* Au5 Cu1 Sn6 (#164), biaxial ε$_{∥}$ = -1.6%, (0001) plane: PBE+D3 density of electronic states g(E) within roughly 0.4 eV on either side of the Fermi level 0.335 states/eV per atom
* In8 S1 Se6 Te1 (#160): PET-OMat-S+D3(BJ) (machine-learned potential) (remark: without LO-TO splitting) highest Γ-point phonon frequency 256 cm-1
* B27 TiSi, uniaxial strain ε = +2% along [001]: PET-OMat-S (machine-learned potential) (remark: without LO-TO splitting) highest Γ-point phonon frequency 437 cm-1
* Ba2 O6 Ru1 Sn1 (#123): HSE06 hybrid DFT computed energy band gap 0.0 eV
* Al2 Rh1 Ru1 (#10), P4/mmm ordering: DFT-LDA (remark: doubtful: it includes the strain energy of another functional's geometry) configurational energy (Pm ordering taken as zero) 4.259 meV per atom
* Cr1 N4 Nb2 Zr1 (#8): DFT (PBE) ΔE$_{f}$ -0.9 eV per atom
* Al6 Co1 Ni1 Ru1 (#156): SevenNet-0 (machine-learned potential) (remark: without LO-TO splitting) highest Γ-point phonon frequency 297 cm-1
* Al2 As1 N1 (#31), uniaxial strain ε = -1% along [100]: PET-MAD-S 1.6 (machine-learned potential) atomic volume 15 Å3/atom
* Nb2AsP (Imm2), +1.8% shear strain between [100] and [010]: DFT (PBE) mean distance to the closest neighbouring atom 2.555 Å, shortest P–neighbor distance in the first coordination shell 2.537 Å, d$_{max}$ from P to its first coordination shell 2.592 Å
* Al3 Ga1 N4 (#8), biaxial ε$_{∥}$ = +2.4%, (001) plane: PET-OMat-S+D3(BJ) (machine-learned potential) atomic volume 11 Å3/atom
* Cd1 H2 O2, isolated sheet: r2SCAN meta-GGA frequency of the lowest Γ-point optical mode (negative values denote imaginary frequencies) 227.2 cm-1
* Ga4AlP5 (Imm2), -1.5% biaxial strain in the (010) plane, other dimensions held: DFT (PBE) directional harmonic mean hole mass ⟨1/m$_{h}$*⟩⁻¹ 0.242 mₑ, strain energy per atom 6.128 meV per atom, average in-plane normal stress (+ tensile, − compressive) -3.087 GPa